Calculated properties

Compound & Symmetry & System & Functional & Remark & Substitutional energy [eV] \\
\hline
Ti5Te4 & I4/m & Zr substituting for Ti (7-fold site), 1 in 15 & HSE06 & doubtful: it includes the strain energy of another functional's geometry & -0.24 \\
Ti4C3O & Cmmm & B substituting for C (site 2 of 2), 1 in 12 & PBEsol & - & 0.84 \\
TbCu4In & F-43m & Zn substituting for Cu, 1 in 16 & HSE06 & doubtful: it includes the strain energy of another functional's geometry & 0.24 \\
NaAgF6 & R-3 & Mg substituting for Na, 1 in 4 & WC & doubtful: it includes the strain energy of another functional's geometry & -3.41 \\
La3AlO & Cmcm & Y substituting for La (15-fold site), 1 in 18 & HSE06 & - & -0.22 \\
Hf3TiS8 & P2 & Bi substituting for Hf (site 2 of 3), 1 in 6 & rSCAN & doubtful: it includes the strain energy of another functional's geometry & 5.18 \\
Zn2MnPN4 & Fmm2 & Al substituting for Zn, 1 in 8 & SevenNet-0 (machine-learned potential) & - & -2.68 \\
MgCuIn4 & I4/mcm & Cd substituting for Mg, 1 in 4 & HSE06 & - & 0.23 \\
GeSi2 & P2/m & P substituting for Si (next to 2 Ge and 2 Si), 1 in 16 & r2SCAN & - & 0.40 \\
Hg5ZnS3Se3 & P3m1 & P substituting for S (site 3 of 3), 1 in 9 & vdW-DF & doubtful: it includes the strain energy of another functional's geometry & 1.70 \\
TiWMo2Co12 & P-6m2 & V substituting for Mo, 1 in 6 & HSE06 & - & -0.76 \\
CaAg2 & Imma & Zr substituting for Ca, 1 in 8 & LDA & doubtful: it includes the strain energy of another functional's geometry & 1.51 \\
Sc4RuPd3 & P4/mmm & Fe substituting for Ru, 1 in 4 & HSE06 & - & 2.46 \\
W3Rh5 & Amm2 & Re substituting for W (site 1 of 3), 1 in 12 & r²SCAN+SOC & doubtful: it includes the strain energy of another functional's geometry & 0.24 \\
YTl2InBr6 & R3 & Pb substituting for In, 1 in 4 & HSE06 & doubtful: it includes the strain energy of another functional's geometry & 1.13 \\
CrPd3Au2 & P2/m & Pt substituting for Pd (next to 6 Au, 2 Cr and 4 Pd), 1 in 12 & PET-OMat-S (machine-learned potential) & - & 0.08 \\